Computed values

Crystal & Symmetry & Case & Functional & Remark & Result & observed \\
\hline
Sr2SnS3 & C2/c & (110) surface, 10.8 Å film & PBEsol+D3(BJ) & - & electron affinity 2.02 eV & - \\
Ta2CrSe6 & C2/m & sheet, 1 layer & PBEsol+DMFT & - & largest lasting moment of a d shell in the paramagnet 2.943 μB; largest instantaneous moment of a d shell 3.236 μB & - \\
AGSe & C2/m & - & r²SCAN & - & density of states within about 0.4 eV of the Fermi level 0.290 states/eV per atom & - \\
SiSe2 & P21/c & Be substituting for Si (site 2 of 2), 1 in 8 & r2SCAN+rVV10+SOC & - & calculated widest gap near the Fermi level 1.621 eV; calculated gap between filled and empty levels 1.621 eV & undoped SiSe2 (phase not stated): band gap 2.4 eV \\
TiOsRuSi & F-43m & - & TPSS & doubtful: the k-points may have missed a band edge, or a crossing of bands & calculated gap between filled and empty levels 0.099 eV & - \\
Pd4CuAgSn8 & C2/m & - & PET-OMAD-S (machine-learned potential) & - & shear modulus (Hill average) 24.17 GPa; Young's modulus (Hill average) 66.41 GPa; highest zone-centre vibration of the computed cell 209.3 cm⁻¹; energy of mixing from Pd2AgSn4 and Pd2CuSn4 in the R-3m structure 5.999 meV/atom; Poisson's ratio (Hill average) 0.374; longitudinal speed of sound in a polycrystal 3.701 km/s & - \\
MgBeZn2O4 & I-42m & - & r²SCAN & - & median energy of the optical transitions 10.13 eV & - \\
SrCaSO & I41md & - & GGA-PBEsol & - & mean electronic relative permittivity 4.595; long-wavelength refractive index (mean over directions) 2.144; birefringence (extraordinary less ordinary index) 0.006 & - \\